Computed values

HSE06 gives tetragonal AuPd3Y2 (space group P4mm) (+1.5% strain applied along the [100] axis) (remark: doubtful) a D(E) averaged from about 0.2 eV below to about 0.2 eV above E_F of 0.314 states/eV per atom.
r2SCAN gives trigonal CrN3NbTa (space group P3m1) a theoretical E_g of 0.00 eV.